{"formula": "Ga3Al2N2Sb3 (010) surface", "sg": "Cm, no. 8", "case": "5.7 Å thin film", "xc": "DFT (PBEsol)", "calculated band gap [eV]": 0.48}
{"formula": "Rb2TeCl4I2", "sg": "I4/m, no. 87", "xc": "AM05", "calculated band gap [eV]": 1.98}
{"formula": "Fr2TlRhF6", "sg": "Fm-3m, no. 225", "case": "Pb_Tl, 1/4 substitution", "xc": "M06-2X", "remark": "doubtful", "calculated widest gap near the Fermi level [eV]": 2.843, "calculated gap between filled and empty levels [eV]": 2.843}
{"formula": "diiron silicide", "sg": "P-3m1, no. 164", "case": "As_Si, 1/12 substitution", "xc": "r2SCAN meta-GGA", "remark": "doubtful", "density of states within about 0.4 eV of the Fermi level [states/eV per atom]": 0.416, "spin polarisation near the Fermi level [%]": 41.18, "net spin moment of the cell [μB]": 25.03, "largest spin moment on one atom [μB]": 2.803}